Computed values

[r2SCAN meta-GGA] xenotime ErPO4: in-plane (ab) hole effective mass = 2.3 m_0, effective mass of holes in the c direction = 8.1 m_0
[r2SCAN+rVV10] LiSbBr4 (space group P2/m): electron occupation of the 5s subshell per antimony atom = 2.0, barycentre of the filled part of the Sb 5s band referenced to the valence band edge E_v = -7.82 eV, electron occupation of the 5p subshell per antimony atom = 2.1, electron occupation of the 4p subshell per bromine atom = 5.4, barycentre of the filled part of the Br 4p band referenced to the valence band edge E_v = -2.24 eV
[r2SCAN meta-GGA] ZnAu2CuMg2Sc2 (space group P-4m2) (remark: metallic, and in good metals electrons carry most of the heat): B/G ratio = 2.38, longitudinal wave velocity = 4.32 km s⁻¹, transverse wave speed c_T = 2.24 km s⁻¹, Debye-averaged speed of sound = 2.51 km s⁻¹, T_Debye = 287 K, κ_min = 0.73 W/m·K
[r2SCAN+rVV10 shifted to the HSE06 gap] C4H2N2NiO5S (space group P2_1): refractive index n_b at 589 nm = 1.85, refractive index nearly perpendicular to (100) at a wavelength of 589 nm = 1.87, principal refractive index at 589 nm (axis inclined 10° to c) = 2.02
[r2SCAN shifted to the HSE06 gap] RhNpRuO6 (space group P-31c): index of refraction at 589 nm for light polarized perpendicular to the c-axis = 4.29, refractive index n_c at 589 nm = 4.05
[r2SCAN meta-GGA] yttrium iron boride (YFe4B) (space group P6/mmm): formation energy = -0.2 eV per atom
[r2SCAN meta-GGA] W-Pd-Au compound WPdAu (space group P4/nmm) (remark: metallic, and in good metals electrons carry most of the heat): B/G ratio = 4.61, longitudinal wave velocity = 3.94 km s⁻¹, transverse wave speed c_T = 1.62 km s⁻¹, Debye-averaged speed of sound = 1.83 km s⁻¹, T_Debye = 216 K, κ_min = 0.63 W/m·K
[r2SCAN meta-GGA] Sc2MgAg3 (space group P-3m1): real part of the dielectric constant at a wavelength of 633 nm = -4.1, dielectric loss factor ε″ at 633 nm wavelength = 8.1
[r2SCAN meta-GGA] Ca-Pt-Zn compound CaPt2Zn5 (space group Immm): stiffness coefficient c11 = 83.1 GPa, stiffness coefficient c12 = 54.5 GPa, stiffness coefficient c13 = 65.2 GPa, stiffness coefficient c22 = 111 GPa, stiffness coefficient c23 = 70.0 GPa, stiffness coefficient c33 = 124 GPa
[r2SCAN+rVV10] C12H12Cl3FN4O3S (space group P1): theoretical electronic band gap = 3.5 eV
[r2SCAN+U] ordered Ba0.5Sr0.5CoO3 (space group P-6m2): electron density-of-states effective mass = 12 m_0, effective density of states for electrons at T = 300 K = 1e+21 cm^-3, energy of the next same-spin conduction band above the lowest conduction band = 0.00 eV, absolute energy difference between the majority- and minority-spin conduction band edges = 0.29 eV, hole effective mass = 2.8 m_0, hole density-of-states effective mass = 3.7 m_0
[r2SCAN meta-GGA] TiNiGa (space group P-6m2): theoretical electronic band gap = 0.0 eV
[r2SCAN+rVV10] C5H4O2N4 (space group P-1): E_hull = 135 meV atom⁻¹, crystal binding energy relative to isolated atoms = 5.18 eV per atom, mass per unit volume = 1.84 g/cm3
[r2SCAN meta-GGA] barium niobium oxide (BaNb2O6) (space group C2/m): electron density-of-states effective mass = 1.8 m_0, effective density of states for electrons at T = 300 K = 6.2e+19 cm^-3, ΔE to next CB = 0.49 eV, hole effective mass = 1.9 m_0, hole density-of-states effective mass = 4.5 m_0, effective density of states in the valence band at 300 K = 2.4e+20 cm^-3
[r2SCAN meta-GGA] ordered Ga0.75Al0.25 (space group Cmmm): V_zz at the Al nucleus = -0.26 ×10²¹ V/m², η of the EFG at Al = 0.23, abs(C_Q) for Al = 0.923 MHz, highest-frequency Al NQR line = 0.274 MHz
[r2SCAN meta-GGA] Fe-Pd compound FePd5 (space group P-62m) (remark: metallic, and in good metals electrons carry most of the heat): B/G ratio = 3.55, longitudinal wave velocity = 4.78 km s⁻¹, transverse wave speed c_T = 2.16 km s⁻¹, Debye-averaged speed of sound = 2.44 km s⁻¹, T_Debye = 297 K, κ_min = 0.85 W/m·K
[r2SCAN meta-GGA] scandium cobalt germanide (ScCoGe) (space group P4/nmm): volume per atom = 16 Å³ per atom
[r2SCAN meta-GGA] Mo3Co3C (space group Fd-3m): PDOS(E_F) of molybdenum 4d orbitals per eV per atom of Mo = 0.89, PDOS(E_F) of cobalt 3d orbitals per eV per atom of Co = 1.03, PDOS(E_F) of carbon 2p orbitals per eV per atom of C = 0.17
[HSE06 hybrid DFT] C22H32CoN2O10 (space group P1): theoretical electronic band gap = 4.2 eV
[r2SCAN meta-GGA] Sc-Ag-In compound Sc2AgIn (space group P4/mmm): resistivity–mean free path product along the worst axis = 14.0 ×10⁻¹⁶ Ω m²
[GW (G0W0@r2SCAN)] ordered CuIn0.5Al0.5Te2 (space group I-4): quasiparticle residue at the top of the valence band = 0.73, quasi-particle pole strength at the conduction band bottom = 0.78
[r2SCAN+rVV10] SrLa2SnO (space group P4/mmm): plasma frequency = 4.01 eV, √⟨v_F²⟩ = 4.85 ×10⁵ m/s, bulk resistivity × electron mean free path = 15.3 ×10⁻¹⁶ Ω m², lowest free-carrier plasma energy = 3.94 eV, largest principal value of ω_p = 4.04 eV, ρ_0λ along the best axis = 15.2 ×10⁻¹⁶ Ω m²
[r2SCAN+rVV10] Ag2InSiTe4 (space group Fmm2): absorption cross section per unit volume of a small sphere in water from 400 to 700 nm = 7.5 μm²/μm³, absorption cross section per unit volume of a small sphere in water from 700 to 1350 nm = 7.6 μm²/μm³
[r2SCAN meta-GGA] hexagonal VB2: g(E_F) = 0.39 per eV per atom